Calculated properties

crystal & space group & system & functional & volume [Å³/atom] \\
\hline
LuNi$_6$Se$_8$ & No. 225 & - & PBEsol & 23.2 \\
Fe$_7$Ni & No. 47 & -2.25% biaxial strain in the (001) plane & HSE06 & 12.0 \\
HfCoGe$_2$ & No. 129 & - & PBEsol & 15.3 \\
Mo$_5$Ge$_3$ & No. 140 & - & PET-OMAD-S (machine-learned potential) & 14.8 \\